gas-phase formation of In(OOH)Cl2 and HCl from InCl3 and H2O2 by protonolysis | ωB97X-D3(BJ) | In–Cl bond distance (reacting bond, first reactant): 2.28 Å | first-reactant Mayer bond order for the In–Cl bond that undergoes reaction: 1.06 | In Hirshfeld charge (first reactant): 0.67 e | length of the reacting H–O bond in the second reactant: 0.97 Å | Mayer bond index for the H-O bond that reacts in the second reactant: 0.98